First-principles data

Crystal; System; Functional; Remark; ¹¹⁵In quadrupolar coupling constant C_Q [MHz]
amorphous InGaZnO4 of low density (5.24 g/cm³); "In atom (bonded to 6 O and 1 H; to 5 O without the defect; 2.39 Å from the defect) at an O vacancy holding one H (charge -1; as H on metal; the missing O was bonded to 2 In and 1 Zn; nearest metals In at 1.6 Å, In at 1.8 Å, Zn at 2.2 Å, Zn at 2.6 Å and In at 3.4 Å)"; HSE06 on r2SCAN geometries; "such values missed their lab check, which had only other elements; a learned potential made the glass; metals trap two of the electrons, and in HSE06 such forms are almost never as stable as charge +1"; -243